DFT results

ωB97X-D3(BJ) predicts that the gas-phase reaction Hf(CH3)2Cp2 + HOSiH2OSiH2OH → Hf(OSiH2OSiH2OH)(CH3)Cp2 + CH4 (path: proton relay through the neighboring OH; second reactant: a molecular model of a pair of neighbouring silanols; surface modeled: silica) has an activation entropy at 298 K and 1 bar (from separated reactants, singlet path) of -221.5 J/(mol K) and a zero-point contribution to the activation enthalpy (from separated reactants, singlet path) of 2.1 kJ/mol.